Crystal	Case	Functional	Remark	Core-level Si 2p binding energy (from the Fermi level, calibrated to one measured line) [eV]
a-SiO<sub>2</sub> between two TiN(001) contacts (1.7 extra O/nm²)	Si atom (bonded to 2 O at 1.63 to 1.71 Å, 1 N at 1.76 Å and 1 Si at 2.56 Å; 1.4 Å from the defect's centre; 2.0 Å into the amorphous SiO2 from the electrode's outer plane) at an O vacancy (2.0 Å into the amorphous SiO2 from the electrode's outer plane) in a stack	PBEsol ΔSCF on r2SCAN geometries	atoms' shifts narrowly missed their lab check; one small model of the interface; the oxide's binding energies are probably too high	102.22